Simulation summary

When Cd<sub>2</sub>Mg<sub>2</sub>TeSe<sub>3</sub> (C2, No. 5) is calculated with r2SCAN+rVV10, the stiffness matrix element C<sub>44</sub> is 22.1 GPa, the stiffness matrix element C<sub>55</sub> is 13.4 GPa, the stiffness matrix element C<sub>66</sub> is 22.1 GPa, the stiffness matrix element C<sub>15</sub> is -6.7 GPa, the stiffness matrix element C<sub>25</sub> is 0.0 GPa and the stiffness matrix element C<sub>35</sub> is 6.4 GPa.

When CdAl4Sb4S (R3m) is calculated with r2SCAN+rVV10, the stiffness matrix element C<sub>11</sub> is 102 GPa, the stiffness matrix element C<sub>12</sub> is 36.8 GPa, the stiffness matrix element C<sub>13</sub> is 31.9 GPa, the stiffness matrix element C<sub>33</sub> is 109 GPa, the stiffness matrix element C<sub>44</sub> is 24.6 GPa and the stiffness matrix element C<sub>14</sub> is -8.7 GPa.